Q: What does r2SCAN+U give for TiRu2O6 [P4_2/mnm]?
A: The formation energy from the elements is -1.92 eV per atom.